We ran r2SCAN+rVV10 on a vacuum-separated ZrO2 (010) slab containing 6 cation planes and constructed from the non-centrosymmetric orthorhombic structure (space group Pca2_1) (clean slab at -1.5% equibiaxial strain, polar axis along [001]) (remark: not checked against measurements) and found that its polar displacement at the film center normalized to the bulk value (along the bulk polar direction) is 106 %, its modulus of the in-plane polar displacement u_IP (cations relative to anions, slab centre) is 0.324 angstrom and its out-of-plane polar displacement of cations relative to anions at the film centre (magnitude) is 0.000 angstrom.
We ran r2SCAN+rVV10 on a vacuum-separated Hf0.5Zr0.5O2 (011) slab containing 4 cation planes and constructed from the non-centrosymmetric orthorhombic structure (space group Pca2_1) (polar along c, Hf and Zr ordered in alternate layers, positive face carrying 1 extra OH⁻ and negative face 1 extra H⁺ per 37 Å²) (remark: not checked against measurements) and found that its polar displacement at the film center normalized to the bulk value (along the bulk polar direction) is 95 %, its modulus of the in-plane polar displacement u_IP (cations relative to anions, slab centre) is 0.225 angstrom and its mid-film polar displacement δ_z (cations relative to anions, z toward the positive face) is 0.162 angstrom.
We ran r2SCAN+rVV10 on a vacuum-separated HfO2 (010) slab containing 2 cation planes and constructed from the non-centrosymmetric orthorhombic structure (space group Pca2_1) (polar axis along c, 2 H2O adsorbed on each surface per 26 Å² cell) (remark: not checked against measurements) and found that its polar displacement at the film center normalized to the bulk value (along the bulk polar direction) is 98 %, its modulus of the in-plane polar displacement u_IP (cations relative to anions, slab centre) is 0.282 angstrom and its out-of-plane polar displacement of cations relative to anions at the film centre (magnitude) is 0.000 angstrom.